Computed values

Crystal	Space group	System	Functional	Remark	Result
IrAl$_3$	P6$_3$/mmc, No. 194	(10-10) cleavage, Na$_3$As-type structure, cleaved through a shared atomic plane, Al-terminated on both sides	r²SCAN	-	elastic stiffness C′_33 (x′_3 along the plane normal) 272 GPa
the reaction Al(CH3)3* → Al(CH3)2* + CH3* on Al/Rh-terminated RhAl(110) precovered with 15.8 Al per nm²	-	1.01 nm² cell	harmonic transition-state theory on optB88-vdW//rev-vdW-DF2	the same calculation in rev-vdW-DF2 missed its lab check on clean surfaces' barriers; the surface itself rearranges	log10(k$_1$/s⁻¹), forward step, T = 200 °C 12.0; log10(k$_1$/s⁻¹), forward step, T = 300 °C 12.2; log10(k$_1$/s⁻¹), forward step, T = 400 °C 12.3; log10 of the reverse rate coefficient in s⁻¹ per surface site at 300 °C, for unit coverages of the reacting species 9.9; log10 of the probability of reaction per surface impingement from the gas at 300 °C 0.0
CHCCHCO on the mixed aluminum/ruthenium-terminated RuAl (110) surface	-	-	optB88-vdW//rev-vdW-DF2	the same calculation in rev-vdW-DF2 missed its lab check on binding energies	free energy of adsorption with harmonic vibrational contributions at 200 °C and 10 Pa -2.56 eV; free energy of adsorption with harmonic vibrational contributions at 300 °C and 10 Pa -2.24 eV; free energy of adsorption with harmonic vibrational contributions at 400 °C and 10 Pa -1.92 eV
gas-phase formation of Mo(NH$_2$NH)Br$_3$ and HBr from MoBr$_4$ and N$_2$H$_4$ by protonolysis	-	-	ωB97M-V//ωB97X-D3(BJ)	-	Eckart tunnelling correction κ for the highest-energy TS at 100 °C 1; Eckart tunnelling correction κ for the highest-energy TS at 200 °C 1; Eckart tunnelling correction κ for the highest-energy TS at 300 °C 1; Eckart tunnelling correction κ for the highest-energy TS at 400 °C 1
monoclinic hafnia	P2$_1$/c, No. 14	pair made of a substitutional tungsten impurity at the hafnium site and a substitutional lutetium impurity at the hafnium site ($\mathrm{W_{Hf}}$–$\mathrm{Lu_{Hf}}$), charge 0, spin 1/2, about C1 symmetry, nucleus: O with 1 W at 1.92 Å, 1 Hf at 2.10 Å and 1 Lu at 2.32 Å, 1.92 Å from the atom with the most spin	DD-PBE0 on HSE06 geometries	-	¹⁷O isotropic hyperfine coupling constant 0.56 MHz; ¹⁷O dipolar hyperfine coupling T (A∥ = a$_{iso}$ + 2T) -7.07 MHz; C$_Q$(¹⁷O) -3.00 MHz; Voronoi spin population of the atom 0.042 electrons
C$_2$H$_4$/Ni$_2$Al$_3$(10-11) (Al-terminated)	-	-	RPBE//rev-vdW-DF2	the same calculation in rev-vdW-DF2 missed its lab check	adsorbate binding energy (negative = attractive) -1.17 eV; formation energy w.r.t. CH$_4$(g) + H$_2$(g) 1.26 eV
Si_Hf near the o-Hf$_{0.5}$Zr$_{0.5}$O$_2$(100)/a-SiO$_2$ interface	-	6.3 Å on the Hf$_{0.5}$Zr$_{0.5}$O$_2$ (orthorhombic) side of interface 1, site bonded to 7 oxygen atoms	TASK	one site in one model; the same calculation in HSE06 missed its lab check	ε(0/-2) − E$_{VBM}$ (orthorhombic Hf$_{0.5}$Zr$_{0.5}$O$_2$) 4.89 eV
entrance-channel complex of the gas-phase HfCl$_4$ + In(CH$_3$)$_3$ → Hf(CH$_3$)Cl$_3$ + In(CH$_3$)$_2$Cl exchange reaction	-	multiplicity: singlet	ωB97M-V//ωB97X-D3(BJ)	not checked against measurements	ΔH(298 K) relative to separated reactants -33.9 kJ mol⁻¹
ordered Hf$_{0.5}$Zr$_{0.5}$O$_2$	Pc, No. 7	pair made of a substitutional yttrium impurity at the zirconium site and a substitutional titanium impurity at the hafnium site ($\mathrm{Y_{Zr}}$–$\mathrm{Ti_{Hf}}$), polar orthorhombic phase, Hf and Zr in alternate (001) planes, charge 0, spin 1/2, about C1 symmetry, nucleus: O with 1 Ti at 1.93 Å, 1 Zr at 2.29 Å and 1 Hf at 2.46 Å, 2.23 Å from the atom with the most spin	r2SCAN on HSE06 geometries	a lower, rearranged state exists	C$_Q$(¹⁷O) -6.70 MHz; Voronoi spin population of the atom 0.469 electrons
pristine Ir(111) surface	-	reaction RuCp2 → C10H9Ru* + H* (dissociative adsorption), 1.02 nm² supercell	rev-vdW-DF2//r2SCAN+rVV10	not checked against measurements	E$_{ads}$ of the unreacted molecule (negative = bound) -0.70 eV; reaction energy from separated reactants to product -1.17 eV; reaction energy at the most stable site found, from separated reactants to product -1.19 eV
zinc blende ZnS	-	substitutional copper impurity at the zinc site ($\mathrm{Cu_{Zn}}$), charge -1, atom: S with 3 Zn at 2.30 Å and 1 Cu at 2.31 Å, 2.3 Å from the defect	r2SCAN ΔSCF	such values missed their lab check, which had only other elements	ΔBE(S 2p) vs. defect-free bulk -0.71 eV; initial-state term of ΔE$_B$(S 2p) (defective minus perfect crystal) -0.71 eV; final-state relaxation contribution to the S 2p BE shift from the perfect-lattice value 0.00 eV
wurtzite aluminum nitride	P6$_3$mc, No. 186	pair made of a substitutional zinc impurity at the aluminum site and a substitutional beryllium impurity at the aluminum site ($\mathrm{Zn_{Al}}$–$\mathrm{Be_{Al}}$), charge +1, spin 3/2, about Cs symmetry, nucleus: Al with 4 N at 1.87 to 1.92 Å, 3.79 Å from the atom with the most spin, mean of 2 alike	PBEsol on HSE06 geometries	a lower, rearranged state exists; a state with opposed spins is lower; the ground state is unsure; not a gapped ground state in this method; the isotropic part lacks core polarization	isotropic hyperfine parameter a for ²⁷Al -6.56 MHz; ²⁷Al anisotropic hyperfine constant b (A∥ = a + 2b) 0.30 MHz
Si(001) with an overlayer of SiO$_2$	-	Si dangling bond (backed by three Si, a model of the Pb1 centre) with added S (charge +1; at the interface; nearest its centre are S at 1.1 Å, Si at 1.1 Å and Si at 2.4 Å) in a stack	PBEsol on HSE06 geometries	atoms' shifts narrowly missed their lab check; one small model of the interface	O 1s ΔBE due to the defect (initial state, single atom, r = 3.5 Å from the defect centre) 0.33 eV; O 1s ΔBE due to the defect (initial state, single atom, r = 3.6 Å from the defect centre) 0.20 eV; initial-state ΔBE(O 1s) due to the defect (single atom, lower ΔBE of 2 site types 3.7 Å from defect center) 0.16 eV; defect-induced O 1s BE shift without final-state effects (one atom 3.7 Å from the defect center, higher signed value of the 2 site types there) 0.48 eV; Si 2p ΔBE due to the defect (initial state, single atom, r = 3.7 Å from the defect centre) 0.13 eV; O 1s ΔBE due to the defect (initial state, single atom, r = 3.9 Å from the defect centre) 0.13 eV
amorphous indium gallium zinc oxide with an atomic ratio of In:Ga:Zn = 1:1:4	-	In atom (bonded to 5 O; to 6 O without the defect; 3.95 Å from the defect) at interstitial H (charge -1; as H on metal; nearest metals Zn at 1.9 Å, In at 1.9 Å, Zn at 2.2 Å, Zn at 2.5 Å and Zn at 3.2 Å)	LAK on r2SCAN geometries	such values missed their lab check, which had only other elements; a learned potential made the glass; usually not the lowest form at this charge; includes a lasting rearrangement of the glass	¹¹⁵In quadrupolar coupling constant C_Q 172 MHz
amorphous indium gallium zinc oxide with an atomic ratio of In:Ga:Zn = 10:1:1	-	O atom (bonded to 4 In; 2.74 Å from the defect) at an O vacancy (charge 0; the missing O was bonded to 4 In; nearest metals In at 1.7 Å, In at 2.0 Å, In at 2.5 Å, In at 2.9 Å and Zn at 3.7 Å)	r²SCAN	not checked against measurements; a learned potential made the glass; with the core hole its sign may differ	initial-state O 1s core-level shift (CLS) from the mean O binding energy in the defect-free film 0.20 eV; ΔE$_B$(O 1s, initial state) with respect to the same site in the defect-free cell 0.06 eV
SiO$_2$ on the (0001) and (000-1) surfaces of 4H-SiC	-	C atom (bonded to 1 H at 1.09 Å and 3 Si at 1.99 to 2.01 Å; 3.7 Å from the defect's centre; 0.5 Å into the amorphous SiO2 from the interface at the Si face (0001) of 4H-SiC) at an O vacancy (charge 0; 2.7 Å into the amorphous SiO2 from the interface at the Si face (0001) of 4H-SiC) in a stack	HSE06 ΔSCF	atoms' shifts narrowly missed their lab check; one small model of the interface	ΔBE (C 1s, same atom, with defect minus without) 0.03 eV